Computed values

Within r²SCAN+rVV10, ML PtTe2/Pt(100) (remark: the sheet didn't stay whole) is found to have an unrelaxed work of adhesion of 2.16 J m-2, an equilibrium interlayer distance d_eq of 2.23 Å, a contact work function of 5.80 eV and a ΔE_vac on adding the sheet of -1.06 eV.
Within r²SCAN+rVV10, ML TiS3/TiS2 is found to have an unrelaxed work of adhesion of 0.291 J m-2, an equilibrium interlayer distance d_eq of 3.28 Å, a contact work function of 5.92 eV and a ΔE_vac on adding the sheet of -0.337 eV.
Within r²SCAN+rVV10, ML PdSe2/In(001) (remark: the sheet didn't stay whole) is found to have an unrelaxed work of adhesion of 0.696 J m-2, an equilibrium interlayer distance d_eq of 2.59 Å, a contact work function of 4.05 eV and a ΔE_vac on adding the sheet of 0.519 eV.
ML GeSe/VS2 was studied in r²SCAN+rVV10, where its unrelaxed work of adhesion equals 0.364 J m-2, its equilibrium interlayer distance d_eq equals 3.21 Å, its contact work function equals 5.66 eV and its ΔE_vac on adding the sheet equals -0.583 eV.